Formula; Symmetry; System; Method; Remark; Isotropic ⁸⁷Sr hyperfine coupling a [MHz]; Axial ⁸⁷Sr hyperfine coupling b (A∥ = a + 2b) [MHz]
tetragonal SrTiO3; I4/mcm; Al on Ti's site, charge 0, spin 1/2, about C1 symmetry, nucleus: Sr with 12 O at 2.65 to 2.86 Å, 2.79 Å from the atom with the most spin, mean of 2 alike; r2SCAN on HSE06 geometries; "this charge is never the stable one; some of the distortion may be the host's own; the isotropic part lacks core polarization"; 3.60; -0.18